With HSE, we obtain for the (10-10) surface of Ca3Pd2Ga3Ge (space group P-62m) (6.3 Å film) (remark: doubtful: it includes the strain energy of another functional's geometry) an E_surf of 0.91 J/m^2. With optB88-vdW, we obtain for the (101) facet of WCo3Al2 (space group P4/mmm, tetragonal) (7.9 Å film) (remark: doubtful: it includes the strain energy of another functional's geometry) an E_surf of 3.00 J/m^2.